Computed values

[a mean-field microkinetic model on optB88-vdW//rev-vdW-DF2 (worse than guessing on published processes)] thermal AB-cycle ALD of Mo₃Si (A = MoCl₅, B = SiH₂I₂) on Si-terminated Mo₃Si(110), doses: 10 Pa for 2 s then 100 Pa for 10 s, with 5 s purges (remark: this model missed its lab check; some by-products' volatility is assumed; self-limited growth, off the film's composition; the amount may depend on the film's assumed reach): net Mo growth per cycle (300 °C) = 1.8 atoms/nm², net Si growth per cycle (300 °C) = 3.7 atoms/nm²
[rev-vdW-DF2] SiCl* dissociation to Cl* and Si* on the Ru(0001) surface (remark: not checked against measurements): reaction energy (each species adsorbed separately) = -0.36 eV
[DFT (r2SCAN)] cubic Rh (#225), in tension along [210], other stresses relaxed: Young's modulus (at small strain) = 389 GPa
[ωB97X-D3(BJ)] gaseous VH2⁻, quintet, anion of: vanadium dihydride: V-H distance (center to ligand) = 1.846 Å, H-V-H angle = 180 degrees